Calculated properties

Crystal & Symmetry & System & Functional & Result \\
\hline
(100) Ag$_{3}$N$_{5}$O$_{6}$ surface & No. 36 & terminated by O over NO & DFT (r2SCAN) & out-of-plane displacement of outer oxygen atoms (positive away from the slab centre) -0.32 Å \\
AuSb2S2 & P21/m & - & r²SCAN+rVV10 & calculated band gap with SOC 0.00 eV \\